Simulation summary

BiSbSe<sub>2</sub>Te (space group P2<sub>1</sub>/m) (at 3 GPa) was studied in rVV10, where its lowest ω<sub>opt</sub>(Γ) (< 0 if imaginary) equals 39.35 cm⁻¹.
Au<sub>2</sub>Ga<sub>2</sub>ScSr (space group P-3m1) was studied in MACE-MPA-0 (machine-learned potential) (remark: without LO-TO splitting), where its highest phonon wavenumber at q = 0 (without LO–TO splitting) equals 182 cm⁻¹.
Al<sub>2</sub>InN<sub>3</sub> (space group P-3m1) (+1.6% uniaxial strain along [11-20]) was studied in GLLB-SC, where its calculated bandgap equals 3.98 eV.
Within r²SCAN, Cd<sub>2</sub>S<sub>5</sub>SeZn<sub>4</sub> (space group R3m) is found to have a V/N of 21.9 A^3/atom.
MgMoO<sub>6</sub>Te (space group P312) was studied in PBEsol, where its crystallographic density D<sub>x</sub> equals 5.351 g cm⁻³, its ⟨d<sub>NN</sub>⟩ equals 1.981 Å, its lattice parameter a equals 5.271 Å, its c-axis length equals 4.434 Å and its mean distance between the molybdenum site and the 6 closest atoms equals 1.937 Å.
Cs<sub>2</sub>I<sub>5</sub>In<sub>2</sub>K (space group C2/m) was studied in PBEsol, where its average nearest-neighbor distance around Cs (CN = 6) equals 3.752 Å and its average nearest-neighbor distance around K (CN = 6) equals 3.525 Å.
Al<sub>2</sub>As<sub>3</sub>In<sub>3</sub>P<sub>2</sub> (space group R3m) was studied in PBEsol, where its stiffness matrix element C13 equals 37.13 GPa, its stiffness matrix element C33 equals 127.4 GPa, its stiffness matrix element C44 equals 28.17 GPa, its ν<sub>H</sub> equals 0.288, its Vickers hardness (empirical model) equals 4.932 GPa and its longitudinal sound velocity v<sub>l</sub> (polycrystalline) equals 4.895 km s⁻¹.
YAuIn (space group P-62m) (on the lattice of YPdIn) was studied in PBEsol (remark: without LO-TO splitting), where its highest phonon wavenumber at q = 0 (without LO–TO splitting) equals 190 cm⁻¹.
Within PET-OMat-S (machine-learned potential), AsB<sub>4</sub>PSb<sub>2</sub> (space group Pmm2) is found to have a lowest ω<sub>opt</sub>(Γ) (< 0 if imaginary) of 109.2 cm⁻¹, an isotropic average of the lattice thermal conductivity tensor at 300 K of 132.0 W/m·K and an orientation-averaged phonon thermal conductivity at 300 K for isotopically pure material of 157.8 W/m·K.
CoGeN<sub>2</sub> (space group P6<sub>3</sub>/mmc) was studied in PBEsol+DMFT, where its maximum PM-phase persistent d-shell moment equals 0.189 Bohr magnetons, its largest instantaneous d-shell magnetic moment equals 1.400 Bohr magnetons and its mass enhancement m*/m equals 1.242.
AuGaZr<sub>2</sub> (space group P4/mmm) was studied in AM05, where its electronic density of states near the Fermi level (within about 0.2 eV) equals 0.773 states/eV per atom and its mean carrier speed at the Fermi energy equals 4.127 10⁵ m/s.
MoSiTa (space group Ima2) was studied in LDA (VWN), where its electronic density of states near the Fermi level (within about 0.2 eV) equals 0.800 states/eV per atom.
Within r²SCAN, C<sub>3</sub>Si<sub>5</sub> (space group Amm2) (at 12 GPa) is found to have an electronic density of states near the Fermi level (within about 0.2 eV) of 0.251 states/eV per atom.
Al<sub>3</sub>Fe<sub>2</sub>Ga (space group C2) was studied in r2SCAN+rVV10, where its hole effective mass (harmonic mean over directions) equals 0.278 m₀ and its mixing energy relative to FeAl<sub>2</sub> and FeGa<sub>2</sub> in the Fddd structure equals -7.332 meV atom⁻¹.
CdSeTe<sub>3</sub>Zn<sub>3</sub> (space group R3m) (at 2 GPa) was studied in r2SCAN+D3(BJ), where its lowest ω<sub>opt</sub>(Γ) (< 0 if imaginary) equals 27.92 cm⁻¹, its average electronic part of the relative permittivity equals 7.433 and its mean long-wavelength refractive index equals 2.726.
O<sub>6</sub>SrTa<sub>2</sub> (space group C2/m) (+3.6% shear strain between [100] and [010]) was studied in HSE06, where its calculated smallest valence-to-conduction band gap at the same k-point equals 5.809 eV, its elastic strain energy equals 2.927 meV atom⁻¹ and its shear stress σ<sub>s</sub> equals 1.769 GPa. As measured, unstrained O6SrTa2 (orthorhombic, Pnma) has a band gap of 4.4 eV.